Calculated properties

RPBE//rev-vdW-DF2 gives the reaction AlH(CH3)2* → Al(CH3)2* + H* on Al-terminated Ni2Al3(10-11) an intrinsic activation energy of the surface step, from the adsorbed reactant of 0.67 eV and a transition-state level on the energy profile, with the gas-phase reactant as zero of -0.66 eV.
r2SCAN+rVV10//rev-vdW-DF2 gives the dissociation of adsorbed Al(CH$_3$)$_3$ into adsorbed Al(CH$_3$)$_2$ and CH$_3$ on the Al/Rh-terminated RhAl(110) surface already bearing 7.9 CH$_3$ per nm² (surface cell area 1.01 nm²) (remark: the same calculation in rev-vdW-DF2 missed its lab check on clean surfaces' barriers; an adsorbed state may be short-lived; the barrier may be too high, as the path starts above the reactants' lowest state) an intrinsic activation energy of the surface step, from the adsorbed reactant of 1.09 eV.